DFT results

At the r2SCAN level, an O atom (bonded to 1 In, 1 Ga and 1 Zn; to 2 In, 1 Ga and 1 Zn without the defect; 2.50 Å from the defect) at an O vacancy (charge +2; the missing O was bonded to 1 In, 1 Ga and 2 Zn; nearest metals Zn at 1.8 Å, Zn at 1.8 Å, Ga at 2.7 Å, In at 3.0 Å and Zn at 3.0 Å) in amorphous InGaZnO4 (cooled at 3 K/ps) (remark: such values missed their lab check; a learned potential made the glass; includes a lasting rearrangement of the glass; the sign means little, as η is near 1) shows a quadrupole coupling C_Q of ¹⁷O of 4.06 MHz and a field-gradient asymmetry η of 0.95.